interstitial O near the interface of amorphous SiO2 on amorphous InGaZnO4 (model 2), 1.1 Å into the amorphous SiO2 from interface 2, bonded to 1 In + 1 O at charge +1, bonded to 3 In at charge -2, Fermi level at the VBM of amorphous InGaZnO4, against O2 molecules; DFT-HSE06 (remark: one site in one model; includes a wider rearrangement of the stack; the defect moves or rebonds away from this site; not converged with the cell's size; not checked against measurements); ΔH_f (q = -1) 3.78 eV
amorphous In-Ga oxide (In:Ga = 1:5), Ga atom (bonded to 4 O; 2.84 Å from the defect) at an O vacancy with two H 4.2 and 7.2 Å away (charge +2; as one H on metal and a hydroxyl; the missing O was bonded to 3 Ga; the metals nearest to the vacant site are Ga at 1.9 Å, Ga at 2.2 Å, Ga at 2.3 Å, Ga at 3.0 Å and Ga at 3.0 Å); DFT-r2SCAN (remark: not checked against measurements; a learned potential made the glass; without the cell's charged background, about 0.2 eV higher per unit of positive charge; with the core hole its sign may differ); initial-state gallium 1s core-electron binding energy minus its mean value in the film without defects -0.11 eV; Ga 1s binding energy shift in the initial-state approximation, relative to the same atom without the defect -0.18 eV
C_Ga centre near the interface of Al₂O₃-capped GaN(0001), 3.3 Å into the GaN from interface 1, the Ga face, (0001), of GaN against Al2O3; HISS (remark: one site in one model; a metastable level in HSE06; the same calculation in HSE06 missed its lab check); E_t − E_v (+2/+1), GaN 0.93 eV; E_t − E_v (+1/0), GaN 3.39 eV; E_t − E_v (0/-1), GaN 3.65 eV
bixbyite In2O3 [Ia-3], Cr on In's site, charge +2, spin 1/2, on the In site with 6 O at a mean 2.19 Å, about C2 symmetry, nucleus: In with 5 O at 2.14 to 2.17 Å, 3.47 Å from the atom with the most spin, mean of 2 alike; PBEsol on HSE06 geometries; ¹¹⁵In nuclear quadrupole coupling constant 242 MHz; ∫(ρ↑ − ρ↓) dV over the atom's Voronoi cell 0.002 electrons
In vacancy with 3 added H atoms near the amorphous HfO₂/amorphous In₂O₃ interface, 3.0 Å into the amorphous In2O3 from interface 1; DFT-HSE06 (remark: one site in one model; a metastable level; the glass itself may hold the carrier; this method missed its lab check); E_t − E_v (+3/+2), a-In₂O₃ 0.68 eV; E_t − E_v (+1/0), a-In₂O₃ 0.72 eV
monoclinic Ga₂O₃, F-Be pair (F_{O}–Be_{Ga}), in its lowest form at each charge; DFT-r2SCAN (remark: not checked against measurements); relaxation volume of the defect with charge 0 -6.0 Å³; slope of the defect formation energy versus biaxial strain in the (001) plane (tensile positive) for charge state 0 164 meV/%; dE_f/dε (uniaxial stress ∥ [100], tensile ε > 0, q = 0) 38 meV/%
the reaction Ni(CH2CHCH2)2(g) + 3 [Al(CH3)2Cl]2(g) + 5/2 H2(g) → NiAl(s) + 2 Al(CH2CHCH2)(CH3)2(g) + 3 Al(CH3)Cl2(g) + 5 CH4(g); ωB97M-V with measured sublimation enthalpies and rev-vdW-DF2's formation energy of the solid (remark: this method missed its lab check); ΔH_298K for the reaction -1.01 eV
gaseous TaF4(OSiMe3), name: tetrafluoro(trimethylsiloxo)tantalum; binary-encounter-Bethe (BEB) theory on G0W0 levels//ωB97X-D3(BJ) (remark: not checked against measurements); total electron impact ionisation cross-section at 100 eV 21.4 Å²; total electron impact ionisation cross-section at 200 eV 18.2 Å²; total electron impact ionisation cross-section at 500 eV 11.3 Å²; total electron impact ionisation cross-section at 1000 eV 7.05 Å²
Si(100)-(2×1):H (one H per dimer atom), reaction Si-H* + PO(OMe)3 → Si-PO(OMe)2* + MeOH (ligand exchange on a hydrogen-ended surface), 1.18 nm² cell; r2SCAN+rVV10 (remark: not checked against measurements); pre-reaction adsorption energy (negative = energetically favorable) -0.49 eV; net energy change from isolated reactants to isolated products 0.34 eV; ΔE_rxn from separated reactants to products still adsorbed on the surface 0.08 eV; gaseous product desorption energy 0.26 eV
freestanding (100)-oriented ZrO₂ thin film 6 cation layers thick, cut from the ferroelectric orthorhombic Pca2_1 phase, polar axis c, with 1 HCl taken up on each face per 26 Å² cell; HSE06 on r2SCAN+rVV10 geometries (remark: not checked against measurements; the bare film is only metastable); E_ads per HCl on the clean slab (negative if exothermic) -1.356 eV
one Co adatom on the Rh(111) surface biaxially compressed by 1.5%; DFT-PBEsol (remark: not checked against measurements); E_d (hopping, easiest direction) 0.171 eV
4H-SiC [No. 186], vacancy-Ga pair (V_{C}–Ga_{Si}), 4H polytype, charge 0, spin 1/2, on the hexagonal site of Si and the quasi-cubic site of C, about Cs symmetry, nucleus: Si with 4 C at 1.88 to 1.89 Å, 3.03 Å from the atom with the most spin, mean of 2 alike; DD-PBE0 on HSE06 geometries; ∫(ρ↑ − ρ↓) dV over the atom's Voronoi cell 0.018 electrons
the reaction Ir(MeCp)* + O* → Ir(cyclo[C(CH2)CHCHCHCH])* + OH* on Ir(100); optB88-vdW//rev-vdW-DF2 (remark: this method puts whole depositions too far uphill; an adsorbate's ring lies on the surface, and has nearly left its metal); ΔE_rxn (species adsorbed separately) -0.42 eV
diamond(100)-(2×1), with one H on each dimer atom, after replacing 4.0 H per nm² by Br, reaction H(surface) + HBr(g) → Br(surface) + H2(g), 1.01 nm² cell; HSE06//r2SCAN+rVV10 (remark: r2SCAN+rVV10 missed its lab check on metals); mean energy change of the reaction on going from zero to this coverage 0.90 eV; mean differential reaction energy over the coverage step from 1.0 per nm² to this coverage 0.91 eV
rutile GeO2 [P42/mnm], Mo on Ge's site, charge +1, spin 1/2, about D2h symmetry, nucleus: O with 3 Ge at 1.85 to 1.92 Å, 4.5 Å from the atom with the most spin, mean of 4 alike; r2SCAN on HSE06 geometries (remark: in a test radical the isotropic part was over 25% off the all-electron value); ¹⁷O A_iso -1.09 MHz; anisotropic ¹⁷O hyperfine coupling constant b (A∥ = a + 2b) -0.47 MHz
nitrided SiO2 on 4H-SiC(11-20), C atom (bonded to 1 C at 1.65 Å and 3 Si at 1.92 to 1.94 Å; bonded to the added C; 3.8 Å into the 4H-SiC from the interface) at C on Si's site (charge 0; 3.7 Å into the 4H-SiC from the interface) in a stack; DFT-HSE06 (remark: one small model of the interface); IAO partial charge on C in the ground state -0.77 e